We ran r2SCAN meta-GGA on Ca substituting for Ba in Ba3Pt4Sn4 (I-42m) (1 in 9) and found that its unit-cell parameter a is 8.506 Å, its c-axis length is 8.257 Å, its ⟨dNN⟩ (dopant site, 8-fold coordination) is 3.300 Å and its lattice volume change on a per-atom basis is -1.115 %.